DFT results

| Compound | Symmetry | System | experiment | Method | Result |
|---|---|---|---|---|---|
| beta-germanium nitride | P6_3/m | +2% biaxial strain in the (0001) plane, other dimensions held | - | DFT (PBE) | mean nearest-neighbour (NN) spacing 1.874 Å; shortest bond length from Ge to its first coordination sphere 1.873 Å; longest Ge bond length in the first coordination shell 1.894 Å |
| Hf3Zr3RuN7 | I4mm | - | - | PET-OMAD-S (machine-learned potential) | softest optical mode frequency at q = 0 (negative if unstable) 63.27 1/cm |
| BLaPt3 | P6/mmm | +0.8% biaxial strain in the (0001) plane | - | LDA+SOC | DOS near EF (about ±0.2 eV) 0.465 states/eV per atom |
| ordered W0.5Mo0.5N | P-3m1 | -1% biaxial strain in the (0001) plane | - | DFT (PBEsol) | lattice parameter a 2.803 Å; lattice constant c 5.733 Å; density ρ 13.10 g cm⁻³; mean nearest-neighbour (NN) spacing 2.160 Å; shortest bond length from Mo to its first coordination sphere 2.165 Å; longest Mo bond length in the first coordination shell 2.165 Å |
| Ag2GeO4Pb | P-3m1 | at 4 GPa | - | MACE-MPA-0 (machine-learned potential) | average volume per atom 15 A^3/atom |
| rock-salt titanium nitride | - | - | shear modulus 173 GPa (Brillouin scattering), Young's modulus 440 GPa, C11 625 GPa (cubic), C12 165 GPa (cubic), C44 163 GPa (cubic), Poisson's ratio 0.25 | GFN1-xTB (tight binding) | Voigt–Reuss–Hill shear modulus 103.6 GPa; isotropic Young's modulus in the Voigt–Reuss–Hill (VRH) scheme 271.3 GPa; second-order elastic constant C11 377.0 GPa; second-order elastic constant C12 167.8 GPa; second-order elastic constant C44 102.9 GPa; ν_VRH 0.310 |
| HfO4Sn | Cmmm | +2% uniaxial strain along [100] | - | DFT (PBE) | static dielectric constant ε0 19 |
| CdCu2O4Sn | C2/m | -0.75% biaxial strain in the (001) plane | - | DFT (PBE) | longest Cu bond length in the first coordination shell 1.866 Å; lattice strain Δd/d0 of the (001) planes 0.802 % |